DFT results

CaZn2BiSb in No. 156; r²SCAN+rVV10; electrons per atom (filled shells, Sb 5s) 1.8; band centre from the Fermi level (filled shells, Sb 5s) -9.97 eV; electrons per atom (filled shells, Sb 5p) 4.7; band centre from the Fermi level (filled shells, Sb 5p) -3.03 eV
Ca3Au4Zn4 in No. 71; r2SCAN; colour CIELAB (L*) 89; colour CIELAB (a*) -2; colour CIELAB (b*) 10; colour CIELAB (C*) 10
AgMgSe2 in No. 123; r2SCAN; volume 20.5 Å³ per atom
Sn3AsTeS in No. 11; HSE06; calculated band gap with spin-orbit coupling 0.00 eV
CsNaTl2Br8 in I-4; r²SCAN+rVV10; field gradient Vzz (Cs) -0.42 ×10²¹ V/m²; field gradient's asymmetry (Cs) 0.00; quadrupole coupling size (Cs) 0.035 MHz; highest NQR line (Cs) 0.007 MHz; field gradient Vzz (Na) 0.24 ×10²¹ V/m²; field gradient's asymmetry (Na) 0.00
Ba2CrO3Cl in P4/nmm; r²SCAN+U; volume 17.7 Å³ per atom
PbTe5O11 in No. 15; r²SCAN+SOC; valence spin splitting 0.00 meV; valence spin splitting coefficient α 0.00 eV Å; conduction spin splitting 0.00 meV; conduction spin splitting coefficient α 0.00 eV Å
Sc5Co2AuIn2 in No. 127; r2SCAN; largest spin moment within a sphere 0.72 μB; best other order less best altermagnet -4.0 meV per magnetic atom